Q: What does r2SCAN give for V$_{2}$ScAgTe$_{4}$ (P2/m, No. 10)?
A: The B$_{0}$ is 62 GPa.

Q: What does r2SCAN+rVV10 give for TlAgI2 (I4/mcm)?
A: The B$_{0}$ is 25 GPa.

Q: What does r2SCAN give for Al$_{2}$Ga$_{2}$GeO$_{8}$ (C2/m, No. 12)?
A: The B$_{0}$ is 181 GPa.

Task: estimate the r2SCAN result for Ga$_{2}$ZnGeN$_{4}$ (Cmc2$_{1}$, No. 36).
Answer: B$_{0}$ 192 GPa

Task: estimate the r2SCAN+U result for MnZn$_{3}$O$_{4}$ (I$\bar{4}$2m, No. 121).
Answer: B$_{0}$ 142 GPa

Q: What does r2SCAN+rVV10 give for Li13Mg3Pd5Ge5Te3 (R3m)?
A: The B$_{0}$ is 55 GPa.

Q: What does PBEsol give for CdHgCs$_{2}$F$_{6}$ (Fm$\bar{3}$m, No. 225)?
A: The B$_{0}$ is 60 GPa.

Task: estimate the PBEsol result for Pr<sub>2</sub>CuSn<sub>4</sub> (Pnma, orthorhombic).
Answer: B$_{0}$ 70 GPa

Task: estimate the r2SCAN+rVV10 result for Nb6SnTe (Pm-3).
Answer: B$_{0}$ 181 GPa

Task: estimate the r2SCAN result for ZrScN$_{2}$ (P4$_{2}$/mmc, No. 131).
Answer: B$_{0}$ 241 GPa

Task: estimate the r2SCAN+rVV10 result for PtTl$_{2}$SiS$_{4}$ (I4/mcm, No. 140).
Answer: B$_{0}$ 41 GPa

Task: estimate the r2SCAN result for Sn$_{12}$Zn$_{2}$K$_{4}$Ge$_{9}$ (P4$_{2}$/mmc, No. 131).
Answer: B$_{0}$ 44 GPa

Q: What does r2SCAN give for Ag$_{3}$Mg (P6$_{3}$/mmc, No. 194)?
A: The B$_{0}$ is 88 GPa.

Task: estimate the r2SCAN result for TiPrN$_{2}$ (Pmmn, No. 59).
Answer: B$_{0}$ 177 GPa

Task: estimate the r2SCAN result for RbTeO$_{3}$ (C2/c, No. 15).
Answer: B$_{0}$ 61 GPa

Task: estimate the PBEsol result for HfN (P6$_{3}$/mmc, No. 194).
Answer: B$_{0}$ 282 GPa
As measured, HfN (rock salt, Fm-3m) has a bulk modulus of 306 GPa (from single-crystal elastic constants).

Task: estimate the r2SCAN result for ZrPb$_{6}$O$_{8}$ (I4/mmm, No. 139).
Answer: B$_{0}$ 32 GPa

Task: estimate the r2SCAN result for RhFeLa$_{2}$O$_{6}$ (P2$_{1}$/c, No. 14).
Answer: B$_{0}$ 183 GPa

Task: estimate the r2SCAN result for CuFe$_{2}$Mo$_{3}$N (Fd$\bar{3}$m, No. 227).
Answer: B$_{0}$ 253 GPa

Task: estimate the r2SCAN result for BiMg$_{4}$CaSrSb$_{3}$ (P2$_{1}$/m, No. 11).
Answer: B$_{0}$ 39 GPa

Q: What does r2SCAN give for Zn$_{2}$CdRb$_{2}$GeTe$_{6}$ (P2$_{1}$2$_{1}$2$_{1}$, No. 19)?
A: The B$_{0}$ is 27 GPa.

Q: What does r2SCAN+rVV10 give for HgAg$_{2}$Br$_{4}$ (Cmmm, No. 65)?
A: The B$_{0}$ is 34 GPa.

Task: estimate the PBEsol result for LaTh3C2As2 (R-3m).
Answer: B$_{0}$ 118 GPa

Task: estimate the r2SCAN result for GaAcN$_{2}$ (P2$_{1}$/c, No. 14).
Answer: B$_{0}$ 108 GPa